We ran r2SCAN+rVV10 on Bi3ScBa3 (space group No. 64) and found that its ΔHf is -1.11 eV atom⁻¹. When K2Co3Ga13 (space group Pmma) is calculated with DFT (PBEsol), the theoretical density is 5.99 g/cc, the signed distance to the hull of all other phases (positive above) is 38 meV atom⁻¹ and the density of states at the Fermi energy is 0.31 per eV per atom.